DFT results

When an O atom (neighbours Ga at 1.88 Å (which has 4 O), In at 2.12 Å (5 O), In at 2.20 Å (6 O); 3.09 Å from the defect) at an O vacancy holding one H (charge -1; as H on metal; the missing O was bonded to 1 In and 2 Ga; nearest metals Ga at 1.6 Å, In at 2.3 Å, Ga at 2.6 Å, Zn at 3.5 Å and Ga at 3.5 Å) in reduced-density amorphous InGaZnO₄ (ρ = 5.53 g cm⁻³) is calculated with HSE06 on r²SCAN geometries (remark: such values missed their lab check; a learned potential made the glass; metals trap two of the electrons, and in HSE06 such forms are almost never as stable as charge +1; includes a lasting rearrangement of the glass), the ¹⁷O quadrupolar coupling constant C_Q is 5.00 MHz and the electric field gradient asymmetry parameter is 0.81.